When CdCl12GeHf2 in R-3m, no. 166 is calculated with rev-vdW-DF2, the enthalpy of mixing ΔH_mix from the R-3m end members CdHfCl6 and GeHfCl6 is -0.766 meV/atom.